| Compound | Symmetry | Case | Theory | Remark | Result |
|---|---|---|---|---|---|
| H/Si(110) at a coverage of one H on every top-layer Si atom | - | etch step I2(g) → I (on the site's neighbour I) + I (on the site's neighbour Si), with the surface's Si-Si (the named bond) parted (the first reaction of I2 near the Si-Si chain bond of (*Si)(*SiH)SiI2; once the site has reacted with 1 HI), simulation cell of 1.25 nm² | transition-state theory on RPBE//r2SCAN+rVV10 | r2SCAN+rVV10 missed its lab check on barriers; a barrierless path may exist; a lower path may exist; another bond may react more easily | log base 10 of the number of barrier crossings per second per open site from the gas at 25 °C and 1 Torr -21.6; log base 10 of the number of barrier crossings per second per open site from the gas at 250 °C and 1 Torr -11.3; log base 10 of the number of barrier crossings per second per open site from the gas at 600 °C and 1 Torr -5.7 |
| α-Al$_{2}$O$_{3}$ | - | substitutional Zn impurity at the Al site adjacent to a substitutional Y impurity at the Al site (Zn$_\text{Al}$–Y$_\text{Al}$), charge 0, spin 1/2, about C1 symmetry, nucleus: Al with 6 O at 1.82 to 1.98 Å, 1.98 Å from the atom with the most spin | r2SCAN on HSE06 geometries | - | ²⁷Al quadrupolar coupling constant -3.77 MHz; spin-up minus spin-down electron count in the atom's Voronoi cell -0.006 electrons |
| hydroxylated monoclinic HfO$_{2}$(001) surface (7.6 bridging OH/nm²) | - | surface Hf atom (bonded to 6 O, and to F of the adsorbate; 1.1 Å below the adsorbate-free surface's top heavy atom) beside reacted hexafluorobutadiene (turned into C4HF6 (with H from the slab, on Hf and O)), at a coverage of 0.95/nm² | PBEsol ΔSCF on r2SCAN+rVV10 geometries | its lab check passed, but had no case like this; its calibration, in a metal, may not carry over; other products may be lower; less sure for a transition metal in a compound | binding energy E$_{b}$ of the hafnium 4f7/2 level with respect to the vacuum level of the surface without adsorbates (calibrated to one measured line) 20.83 eV |
| 3C-SiC | F-43m | B on C's site, net spin 1 μB at charge 0 and 0 μB at charge -1 | r2SCAN meta-GGA | from an extrapolated curve; such values missed their lab check | structural relaxation energy of the q = 0 state from the atomic positions of the q = -1 state 0.25 eV; Huang-Rhys parameter for charge state 0, from the relaxed geometry of charge state -1 3.9 |
| amorphous In-Ga oxide (In:Ga = 2:1) | - | O atom (neighbours Ga at 1.81 Å (which has 4 O), Ga at 1.90 Å (4 O), In at 2.13 Å (6 O); 3.4 Å from the defect) at an O vacancy (charge 0; the missing O was bonded to 1 In and 2 Ga; nearest metals In at 1.5 Å, Ga at 1.9 Å, In at 3.2 Å, Ga at 3.2 Å and Ga at 3.4 Å), 1 eV broadening, energy scale calibrated to ZnO's measured peak | LAK with a full core hole on r2SCAN geometries | such values missed their lab check; a learned potential made the glass; includes a lasting rearrangement of the glass | O K-edge absorption onset at a cross section of 0.25 Mb 532.77 eV; centre of gravity of the oxygen K-edge X-ray absorption spectrum over 528–548 eV 538.63 eV; 1st peak energy in O K-XANES (of 2 peaks) 534.7 eV; hν at the 2nd of 2 O K-edge absorption maxima 536.9 eV |
| reaction Rh(EtCp)(chd)* → Rh(cyclo[C(CHCH3)CHCHCHCH])(chd)* + H* on Rh(211) precovered with 7.3 CO per nm² | - | 1.78 nm² cell, chd: 1,3-cyclohexadiene | rev-vdW-DF2 | this method missed its lab check on clean surfaces' barriers; it binds differently on the clean surface | E$_{TS}$(covered) − E$_{TS}$(clean), both relative to the gas phase 0.88 eV |
| hexagonal La$_{2}$O$_{3}$(0001) surface, bare to begin with, after 5.8 O per nm² were each replaced by 2 Cl | - | reaction O(surface) + Cl2(g) → 2 Cl(surface) + 1/2 O2(g), surface area of 1.20 nm² per cell | HSE06//r2SCAN+rVV10 | not checked against measurements; a rebuilt layer, which a real surface needn't reach | mean energy change of the reaction on going from zero to this coverage -2.24 eV |
| bare TiN(100) | - | Si atom (bonded to 2 C and 2 Cl, and to N of the surface) of intact adsorbed SiMe2Cl2, coverage 0.86 per nm² | r2SCAN ΔSCF on r2SCAN+rVV10 geometries | not checked against measurements; partly dissociated, with a bond stretched by over 18%; at best metastable, as a reacted form is lower | core-level Si 2p3/2 binding-energy shift (relative to Si bonded to 2 C and 2 Cl in gaseous SiMe2Cl2, after adding the adsorbate-free surface's work function) -3.15 eV; initial-state part of the Si 2p3/2 shift (relative to Si bonded to 2 C and 2 Cl in gaseous SiMe2Cl2, after adding the adsorbate-free surface's work function) -0.84 eV; final-state (screening) part of the Si 2p3/2 shift (relative to Si bonded to 2 C and 2 Cl in gaseous SiMe2Cl2, after adding the adsorbate-free surface's work function) -2.31 eV |